Computed values

niobium nitride (10-11) [P-6m2]/manganese selenide (100) [Fm-3m] contact by r2SCAN+rVV10 with HSE06 band edges (remark: this method failed a lab check: a barrier's change between two metals on one substrate) -> Schottky barrier Φ_n 1.02 eV, Schottky barrier Φ_p 1.17 eV
platinum(110) [Fm-3m]/germanium dioxide (10-11) [P3121] contact, fit 4 by r2SCAN+rVV10 with HSE06 band edges (remark: this method failed a lab check: a barrier's change between two metals on one substrate) -> Schottky barrier Φ_n 2.09 eV, Schottky barrier Φ_p 3.34 eV
osmium(10-10) contact to monolayer hafnium disulfide by r2SCAN+rVV10 with HSE06 band edges (remark: the sheet didn't stay whole; this method failed a lab check: a barrier's change between two contacts, against spectra) -> Schottky barrier Φ_n 0.560 eV, Schottky barrier Φ_p 1.49 eV
copper(111) [Fm-3m]/magnesium germanide (111) [Fm-3m] contact by r2SCAN+rVV10 with HSE06 band edges (remark: this method failed a lab check: a barrier's change between two metals on one substrate) -> Schottky barrier Φ_n -0.0682 eV, Schottky barrier Φ_p 0.489 eV
chromium aluminum carbide (0001) [P63/mmc]/Cu2CdSnTe4(101) [I-42m] contact by r2SCAN+rVV10 with HSE06 band edges (remark: this method failed a lab check: a barrier's change between two metals on one substrate) -> Schottky barrier Φ_n 0.551 eV, Schottky barrier Φ_p -0.0384 eV
copper(100) [Fm-3m]/Y3GaO6(110) [Cmc21] contact by r2SCAN+rVV10 with HSE06 band edges (remark: this method failed a lab check: a barrier's change between two metals on one substrate) -> Schottky barrier Φ_n 2.05 eV, Schottky barrier Φ_p 3.38 eV
dicobalt silicide (100) [Pnma]/Y3GaO6(110) [Cmc21] contact by r2SCAN+rVV10 with HSE06 band edges (remark: this method failed a lab check: a barrier's change between two metals on one substrate) -> Schottky barrier Φ_n 1.59 eV, Schottky barrier Φ_p 3.85 eV
strontium fluoride (111) covered by titanium nitride (001) by r2SCAN+rVV10 with HSE06 band edges -> Schottky barrier Φ_n 1.85 eV
Fm-3m Au(110) on P21 Te2O5(100), fit 4 by r2SCAN+rVV10 with HSE06 band edges (remark: this method failed a lab check: a barrier's change between two metals on one substrate) -> Schottky barrier Φ_n 1.19 eV, Schottky barrier Φ_p 2.14 eV
CuAl(001) [C2/m]/barium titanate (100) [P4mm] contact by r2SCAN+rVV10 with HSE06 band edges (remark: this method failed a lab check: a barrier's change between two metals on one substrate) -> Schottky barrier Φ_n 0.138 eV, Schottky barrier Φ_p 3.15 eV
copper(100) [Fm-3m]/magnesium telluride (11-20) [P63mc] contact, fit 2 by r2SCAN+rVV10 with HSE06 band edges (remark: this method failed a lab check: a barrier's change between two metals on one substrate) -> Schottky barrier Φ_n 1.20 eV, Schottky barrier Φ_p 1.92 eV
iridium oxide (100) [P42/mnm]/barium tritelluride (100) [P-421m] contact by r2SCAN+rVV10 with HSE06 band edges (remark: this method failed a lab check: a barrier's change between two metals on one substrate) -> Schottky barrier Φ_n 0.979 eV, Schottky barrier Φ_p 0.403 eV
tantalum(110) [Im-3m]/bismuth silicon oxide (110) [I23] contact by r2SCAN+rVV10 with HSE06 band edges (remark: this method failed a lab check: a barrier's change between two metals on one substrate) -> Schottky barrier Φ_n 1.56 eV, Schottky barrier Φ_p 1.81 eV
Ag(111) on HfO2(001) (baddeleyite structure) by r2SCAN+rVV10 with HSE06 band edges -> Schottky barrier Φ_n 1.62 eV
P-31m Ta2N(10-10) on R-3c Ga2O3(01-12) by r2SCAN+rVV10 with HSE06 band edges (remark: this method failed a lab check: a barrier's change between two metals on one substrate) -> Schottky barrier Φ_n 0.552 eV, Schottky barrier Φ_p 4.08 eV
P63/m Nb3Se4(10-10) on Fm-3m CaF2(111) by r2SCAN+rVV10 with HSE06 band edges (remark: this method failed a lab check: a barrier's change between two metals on one substrate) -> Schottky barrier Φ_n 2.49 eV, Schottky barrier Φ_p 7.00 eV